Simulation summary

[DFT (PBEsol)] AsLa2Ni2P (P-6m2): formation enthalpy = -1.15 eV per atom
[PET-MAD-S 1.6 (machine-learned potential)] Ag2Au3In2 (P-1): G_Hill = 9.80 GPa, isotropic Young's modulus in the Voigt–Reuss–Hill (VRH) scheme = 28.26 GPa, Poisson's ratio (Hill) = 0.442, polycrystalline longitudinal sound velocity = 2.688 km s⁻¹, transverse elastic wave velocity in the polycrystal = 0.865 km s⁻¹, ΘD (elastic) = 110.3 K
[DFT (r2SCAN)] Al2Ga3Sr3 (P21/m): DOS within ~0.4 eV of EF = 0.334 states/eV per atom
[MS-B86bl] KLi2AcBi2 (P-3m1), Zn substituting for Li, 1 in 8 (remark: doubtful: it includes the strain energy of another functional's geometry): substitution energy E_sub = 0.93 eV